Calculated properties

Task: estimate the r²SCAN+rVV10 result for C14H14F2N2NiO10S2 in P-1.
Answer: average net Bader charge per F atom -0.69 e

Task: estimate the DFT (r2SCAN) result for GaRuFeNb in F4̄3m.
Answer: average net Bader charge per Nb atom 1.19 e, average net Bader charge per Fe atom -0.30 e, average net Bader charge per Ru atom -1.06 e and average net Bader charge per Ga atom 0.16 e